{"formula": "Zn at the Σ7 (321)[-111] symmetric tilt grain boundary in fcc Cu", "case": "1.05 solute atoms per nm²", "xc": "r2SCAN", "remark": "this method missed its lab check", "segregation energy from its most stable site in bulk Cu (negative if bound) (most stable site) [eV]": -0.13}